DFT results

r2SCAN shifted to the HSE06 gap + spin-orbit coupling gives K2PbSnCl6 (R3) a refractive index at 589 nm (across c) of 2.01 and a refractive index at 589 nm (along c) of 1.96.